Computed values

monoclinic HfO2, Hf-site Nb, overall spin moment 0 μB when the defect charge is +1, 1 μB when it is 0
functional: r²SCAN
remark: this method missed its lab check
(+1/0) CTL above the VBM: 3.14 eV
donor ionization energy (+1/0): 1.44 eV

4H-SiC (space group P6_3mc), carbon divacancy, at the h site of C and the k site of C, spin moment 0 μB in charge state +2 and 1 μB in charge state +1
functional: DD-r²SCAN
(+2/+1) CTL above the VBM: 1.36 eV
(+2/+1) CTL below the CBM: 2.14 eV